DFT results

compound; functional; ionisation potential [eV]; electron affinity [eV]
F/H co-terminated diamond (111) (66.7% F, 33.3% H, ε = −2%); r2SCAN; 6.55; 2.16
As, H and P on −0.8%-strained Si(111) at one-third monolayer each; HSE06; 5.43; 4.38